Computed values

Q: What does r²SCAN + T-matrix give for zinc at a substitutional site in Si (charge state -2) (remark: not checked against measurements)?
A: The lowest resonant phonon-scattering frequency (sharp or broad, from the scattering phase shifts) is 3.1 THz.

Q: What does r²SCAN + T-matrix give for yttrium at a substitutional site in diamond (C) (charge state -1) (remark: not checked against measurements)?
A: The lowest resonant phonon-scattering frequency (sharp or broad, from the scattering phase shifts) is 3.8 THz.